compound	system	theory	remark	result
TiN (100), bare	bis(ethylcyclopentadienyl)ruthenium adsorbed on a full inhibitor layer of (dimethylamino)dimethyl(octyl)silane (bound by SiMe2(nOct)(NMe2) → SiC12H28N* + ½ H2; 1.1 per nm²), less one molecule per cell,, 1.78 nm² cell	transition-state theory on optB88-vdW//r2SCAN+rVV10	not checked against measurements; its electronic state is in doubt; with estimated vibrations	activation energy for molecular desorption from the Arrhenius equation at 250 °C 1.30 eV; lg(k_des/s⁻¹), molecular desorption, T = 150 °C 2.8; lg(k_des/s⁻¹), molecular desorption, T = 250 °C 5.7; lg(k_des/s⁻¹), molecular desorption, T = 350 °C 7.7
amorphous HfO2 with 6.7 OH per nm²	tetrakis(dimethylamido)hafnium adsorbed on a full inhibitor layer of imidazole (bound by imidazole + OH* → C3H3N2* + H2O; 3.3 per nm²), 1.19 nm² cell	transition-state theory on optB88-vdW//r2SCAN+rVV10	not checked against measurements; one patch of a glass that a learned potential made; with estimated vibrations	activation energy for molecular desorption from the Arrhenius equation at 250 °C 1.58 eV; lg(k_des/s⁻¹), molecular desorption, T = 150 °C 2.8; lg(k_des/s⁻¹), molecular desorption, T = 250 °C 6.4; lg(k_des/s⁻¹), molecular desorption, T = 350 °C 8.9
bare W(110) slab	reaction [C4H9S]* + Al(iBu)3 → iBu* + [C4H9S]Al(iBu)2 (Al(iBu)3 = triisobutylaluminium) at a full inhibitor layer of butanethiol (bound by BuSH → C4H9S* + ½ H2; 6.1 per nm²), less one molecule per cell,, 1.48 nm² cell, gas at 10 Pa	transition-state theory on optB88-vdW//r2SCAN+rVV10	not checked against measurements; from a constrained structure, not a true saddle; the final products' energy is unknown; the reference layer relaxed to a lower form; with estimated vibrations	log10 of the net rate per site in s⁻¹ at 150 °C, ignoring competing reactions -47.4; log10 of the net rate per site in s⁻¹ at 250 °C, ignoring competing reactions -39.1; log10 of the net rate per site in s⁻¹ at 350 °C, ignoring competing reactions -33.4
bare Cu(111) slab	reaction NiCp2 → C10H9Ni* + H* (by C-H scission; NiCp2 = bis(cyclopentadienyl)nickel) at a full inhibitor layer of aniline (bound by aniline → C6H6N* + ½ H2; 5.4 per nm²), less one molecule per cell,, 1.48 nm² cell	optB88-vdW//r2SCAN+rVV10	not checked against measurements	energy of the transition state with respect to the separated reactants 2.33 eV; surface reaction barrier starting from the adsorbed state 3.06 eV; transition-state energy difference between the inhibited and uninhibited surfaces (inhibited − uninhibited, each at its best site) 2.40 eV; final-state energy with products adsorbed, relative to reactants at infinite separation 1.83 eV